[DFT-r2SCAN] orthorhombic Cs4NaGdO4 [I222, no. 23]: ΔH_f = -1.81 eV per atom
[LDA (rigid bands)] CN|Si2|Br at −2% strain with 20×10¹² holes per cm²: Stark shift of the band gap = -25 meV, gate bias voltage = -6.04 V, capacitance equivalent thickness = 1.71 nm
[DFT (LDA)] beta-Y2Si2O7 [C2/m]: theoretical density = 4.14 g/cm3 [experiment: density = 4.02 g/cm³ (β, theoretical (X-ray) density)]
[r2SCAN+rVV10] rhombohedral Y2GeBr2 [R-3m, no. 166]: theoretical density = 4.74 g/cm3, energy above the convex hull of competing phases = -77 meV/atom, E_coh = 4.84 eV per atom